the bimolecular gas-phase exchange RuCl₄ + Zn(C₂H₅)₂ → Ru(C₂H₅)Cl₃ + Zn(C₂H₅)Cl was studied in PW6B95-D3(BJ) on a saddle from the learned potential OrbMol-v2 (remark: not checked against measurements; DFT didn't confirm this saddle; a ground state's spin is unsure), where its electronic energy of the singlet transition state relative to the separated reactants equals -29.3 kJ/mol.
the gas-phase ligand exchange RuOF4 + GeH4 → RuH(O)F3 + GeH3F was studied in ωB97M-V on a saddle from the learned potential OrbMol-v2 (remark: not checked against measurements; DFT didn't confirm this saddle), where its electronic energy of the singlet transition state relative to the separated reactants equals 30.9 kJ/mol.
Within PBE0-D3(BJ) on a saddle from the learned potential OrbMol-v2, the gas-phase oxidative addition Rh(MeCp) + CH4 → RhH(MeCp)(CH3) (remark: not checked against measurements; DFT didn't confirm this saddle) is found to have a triplet-path energy of transition state 1 of 2 relative to the isolated reactants (electronic, no ZPE) of 247.2 kJ/mol.
Within ωB97M-V on a saddle from the learned potential OrbMol-v2, the gas-phase ligand exchange RuOF4 + SiH2Cl2 → RuOClF3 + SiH2ClF (remark: not checked against measurements; DFT didn't confirm this saddle) is found to have a saddle-point electronic energy relative to the reactant asymptote on the singlet PES (step 1 of 2) of 16.6 kJ/mol.